the aqueous cleavage of the Si-N bond of Si(NH2)(OH)2-N(SiH3)2 (a cluster model of silicon nitride) by HF2⁻ with NH4⁺ (3 further explicit waters, etchant at 1 mol/L, its parts already together, associative path) was studied in ωB97M-V/SMD//B3LYP-D4 (remark: this method missed its lab check), where its electronic energy change from the isolated reactants to intermediate 3 (adduct) equals -93.8 kJ/mol, its ΔE_elec of TS4 (Si–N cleavage) vs. separated reactants equals -81.6 kJ/mol and its ΔEel(separated reactants → product complex) equals -118.2 kJ/mol.